Computed values

compound	space group	case	functional	remark	result
Mo(110), with half a layer of O in threefold hollows (2×1)	-	C atom (bonded to 2 H and 2 C; one of 2 alike) of intact adsorbed (benzene)(1,3-cyclohexadiene)ruthenium, coverage 0.89 per nm²	r2SCAN ΔSCF on r2SCAN+rVV10 geometries	not checked against measurements; partly dissociated, with a bond stretched by over 18%; at best metastable, as a reacted form is lower; the hole is probably overscreened in this small cell; a charge-transfer final state, so the main line may lie higher	core-level C 1s binding-energy shift (relative to C bonded to 2 H and 2 C in gaseous Ru(C6H6)(chd), after adding the adsorbate-free surface's work function) 0.31 eV; final-state (screening) part of the C 1s shift (relative to C bonded to 2 H and 2 C in gaseous Ru(C6H6)(chd), after adding the adsorbate-free surface's work function) -1.43 eV
pristine monoclinic HfO2(-111)	-	C atom (bonded to 3 H and Si; one of 3 alike) of intact adsorbed SiMe3(NMe2), coverage 0.76 per nm²	PBEsol ΔSCF on r2SCAN+rVV10 geometries	not checked against measurements	C 1s core-level shift (CLS) from the C site with 3 H and one Si as nearest neighbors in an isolated DMATMS molecule 0.26 eV
amorphous InGaZnO4 bearing 6.9 OH groups per square nanometer	-	C atom (bonded to H and 2 C; one of 3 alike) of intact adsorbed pyridine, coverage 0.86 per nm²	HSE06 ΔSCF on r2SCAN+rVV10 geometries	not checked against measurements; one small patch, and a learned potential made the glass; the surface is metastable, as it has a lower form; a bond of the surface opens	core-level C 1s binding-energy shift (relative to C bonded to H and 2 C in gaseous pyridine, 1.39 and 1.39 Å from its heavy neighbours) -0.40 eV
pristine Ru(0001)	-	C atom (bonded to 3 H and C) of intact adsorbed BuSH, coverage 0.99 per nm²	RPBE ΔSCF on r2SCAN+rVV10 geometries	not checked against measurements; at best metastable, as a reacted form is lower; the hole is probably overscreened in this small cell	core-level C 1s binding-energy shift (relative to C bonded to 3 H and C in gaseous BuSH, after adding the adsorbate-free surface's work function) -0.92 eV
O-terminated TiN(111) (1 ML of O on the sites of the next N layer, with H on one third of the O atoms)	-	C atom (in C5H9N2, which has no bond to the surface; bonded to H, C and N; one of 2 alike) of reacted 1,3-dimethylimidazol-2-ylidene (turned into C5H9N2 (with H from the slab, with no bond to the surface)), coverage 1.08 per nm²	r2SCAN ΔSCF on r2SCAN+rVV10 geometries	not checked against measurements; an idealized termination; other products may be lower; the hole is probably overscreened in this small cell; a charge-transfer final state, so the main line may lie higher	core-level C 1s binding-energy shift (relative to C bonded to H, C and N in gaseous IMe, after adding the adsorbate-free surface's work function) -0.78 eV; final-state (screening) part of the C 1s shift (relative to C bonded to H, C and N in gaseous IMe, after adding the adsorbate-free surface's work function) -2.79 eV
amorphous SiO2 bearing 4.1 OH groups per square nanometer	-	C atom (in C7H8OSi; bonded to 3 H and O) of the adsorbed product of the step O-H* + O-SiPh(OMe)2* → (O)2SiPh(OMe)* + MeOH (earlier: SiPh(OMe)3 binds at O-H and loses OMe as MeOH), coverage 0.69 per nm²	r2SCAN ΔSCF on r2SCAN+rVV10 geometries	not checked against measurements; one small patch, and a learned potential made the glass; the surface is metastable, as it has a lower form; the product may have lower forms	core-level C 1s binding-energy shift (relative to C bonded to 3 H and O in gaseous SiPh(OMe)3) 0.14 eV; initial-state part of the C 1s shift (relative to C bonded to 3 H and O in gaseous SiPh(OMe)3) 0.77 eV; final-state (screening) part of the C 1s shift (relative to C bonded to 3 H and O in gaseous SiPh(OMe)3) -0.63 eV
Ir(111) slab with a p(2×2) array of O adatoms in threefold fcc positions (¼ monolayer)	-	C atom (bonded to O, and to Ir of the surface) of intact adsorbed CO, coverage 0.98 per nm²	RPBE ΔSCF on r2SCAN+rVV10 geometries	not checked against measurements	C 1s core-level shift (CLS) from C bound to O in gas-phase CO after conversion to the vacuum scale by adding the adsorbate-free surface's work function -4.75 eV
4H-SiC	P63mc	C on Si's site next to interstitial O, 4H polytype, charge 0, on the Si site with 4 C at 1.88 to 1.89 Å and the C site with 4 Si at 1.88 to 1.90 Å, atom: C with 4 C at 1.56 to 1.70 Å, part of the defect	PBEsol ΔSCF on r2SCAN geometries	such values missed their lab check	C 1s XPS chemical shift vs. the mean of all carbon sites in the defect-free crystal 2.98 eV
clean Si(100)-p(2×2) surface with asymmetric dimers	-	C atom (in C6H18N3Sn; bonded to 3 H and N; one of 6 alike) of reacted Sn(NMe2)4 (split into C6H18N3Sn (on Si) and C2H6N (on Si)), coverage 0.85 per nm²	PBEsol ΔSCF on r2SCAN+rVV10 geometries	not checked against measurements; other products may be lower	ΔEB(C 1s) vs. gas-phase Sn[N(CH3)2]4 (C bonded to 3 H and N) -0.25 eV
a-Si3N4 surface at coverages of 4.3 nm⁻² for NH2 and 4.3 nm⁻² for NH	-	C atom (in C2H4O; bonded to 3 H and C) of reacted MeCHO (inserted into a surface Si-N bond), coverage 0.86 per nm²	HSE06 ΔSCF on r2SCAN+rVV10 geometries	not checked against measurements; one small patch, and a learned potential made the glass; the surface is metastable, as it has a lower form; other products may be lower	core-level C 1s binding-energy shift (relative to C bonded to 3 H and C in gaseous MeCHO) -2.26 eV
pristine Co(0001)	-	C atom (in CH3Al; bonded to 3 H and Al) of reacted AlMe2Cl (split into CH3Al (on Co), CH3 (on Co) and Cl (on Co)), coverage 1.19 per nm²	r2SCAN ΔSCF on r2SCAN+rVV10 geometries	not checked against measurements; other products may be lower; the hole is probably overscreened in this small cell	C 1s binding energy plus the adsorbate-free surface's work function, minus the 1s binding energy of C bonded to 3 H and Al in gaseous AlMe2Cl -1.27 eV; final-state (screening) part of the C 1s shift (relative to C bonded to 3 H and Al in gaseous AlMe2Cl, after adding the adsorbate-free surface's work function) -2.03 eV
pristine Cu(111)	-	C atom (bonded to 2 H, C and Ga; one of 3 alike) of intact adsorbed GaEt3, coverage 1.14 per nm²	PBEsol ΔSCF on r2SCAN+rVV10 geometries	not checked against measurements	core-level C 1s binding-energy shift (relative to C bonded to 2 H, C and Ga in gaseous GaEt3, after adding the adsorbate-free surface's work function) -1.61 eV
pristine Rh(111)	-	C atom (bonded to O, and to 3 Rh of the surface) of intact adsorbed CO, coverage 1.01 per nm²	PBEsol ΔSCF on r2SCAN+rVV10 geometries	not checked against measurements	C 1s core-level shift (CLS) from C bound to O in gas-phase CO after conversion to the vacuum scale by adding the adsorbate-free surface's work function -5.72 eV
bare NiSi(010), in the setting Pnma, whose b is the shortest axis	-	C atom (bonded to O and 2 C, and to Si of the surface) of intact adsorbed hexafluoroacetylacetone (enol), coverage 0.89 per nm²	r2SCAN ΔSCF on r2SCAN+rVV10 geometries	not checked against measurements; the thin slab distorts; the surface is metastable, as it has a lower form	core-level C 1s binding-energy shift (relative to C bonded to O and 2 C in gaseous Hhfac, 1.31, 1.36 and 1.52 Å from its heavy neighbours, after adding the adsorbate-free surface's work function) -3.08 eV; initial-state part of the C 1s shift (relative to C bonded to O and 2 C in gaseous Hhfac, 1.31, 1.36 and 1.52 Å from its heavy neighbours, after adding the adsorbate-free surface's work function) -0.37 eV; final-state (screening) part of the C 1s shift (relative to C bonded to O and 2 C in gaseous Hhfac, 1.31, 1.36 and 1.52 Å from its heavy neighbours, after adding the adsorbate-free surface's work function) -2.71 eV
clean α-Al2O3(0001) slab	-	C atom (bonded to 3 H and C) of intact adsorbed acetic acid, coverage 0.73 per nm²	HSE06 ΔSCF on r2SCAN+rVV10 geometries	not checked against measurements; at best metastable, as a reacted form is lower	C 1s BE shift (reference: C attached to C and 3 H in AcOH vapor) -0.35 eV
structurally distorted (100)-oriented cubic TaN with a bare surface	-	C atom (in C3H9Si; bonded to 3 H and Si; C-Si 1.92 Å) of reacted SiMe3Cl (split into C3H9Si (on Ta) and Cl (on Ta)), coverage 0.65 per nm²	RPBE ΔSCF on r2SCAN+rVV10 geometries	not checked against measurements; the thin slab distorts; the surface is metastable, as it has a lower form; the slab is probably too thin, so it may be 0.4 eV off; other products may be lower	binding-energy shift ΔEB of the C 1s level from that of C bound to 3 H and Si in gaseous (CH3)3SiCl after addition of the adsorbate-free surface's work function φ -2.59 eV
bare MgO(100)	-	C atom (in C5H7O2; bonded to 3 H and C; one of 2 alike) of reacted acetylacetone (enol) (split into C5H7O2 (on Mg) and H (on O)), coverage 0.71 per nm²	HSE06 ΔSCF on r2SCAN+rVV10 geometries	not checked against measurements; other products may be lower	C 1s binding energy shift relative to C bonded to 3 H and C in gas-phase Hacac (1.49 Å from its heavy neighbor) -1.68 eV